According to r2SCAN+rVV10, the etch step (*N)SiF3 + HF(g) + H2O(g) → *NH + H2O(g) + SiF4(g) (HF breaking the last Si-N back bond, with H2O as the proton's relay; once the site has reacted with 2 HF) on amorphous Si$_{3}$N$_{4}$ surface terminated with 4.3 NH$_{2}$ and 4.3 NH per nm² (Si site with initial Si-F bond lengths of 1.57, 1.58 and 1.59 Å and Si-N of 1.68 Å, cleavage of the 1.68 Å bond, 1.16 nm² surface cell) (remark: one patch of a glass that a learned potential made; one site of one small amorphous model; the reference surface relaxed to a lower form; the surface is metastable, as it has a lower form) has a highest occupied level of the slab (before the step, relative to vacuum) of -5.09 eV and a lowest unoccupied level of the slab (before the step, relative to vacuum) of -0.94 eV.

According to r2SCAN+rVV10, the reaction (O)2Ta(NMe2)3* + H2O → (O)2Ta(NMe2)2(OH)* + HNMe2 (co-reactant's ligand exchange; following O-H* + Ta(NMe2)5 → O-Ta(NMe2)4* + HNMe2 and then O-H* + O-Ta(NMe2)4* → (O)2Ta(NMe2)3* + HNMe2; the grafted Ta is bonded to two O of the surface) on amorphous SiO$_{2}$ surface with 4.1 OH groups per square nanometer (simulation box cross-sectional area: 1.45 nm2) (remark: one patch of a glass that a learned potential made) has a highest occupied level of the slab (after the step, with any gaseous product gone, relative to vacuum) of -5.81 eV, a lowest unoccupied level of the slab (after the step, with any gaseous product gone, relative to vacuum) of -1.96 eV and a change in the cell's outward dipole (after the step, with any gaseous product gone, from the surface before the step) of -0.30 e Å.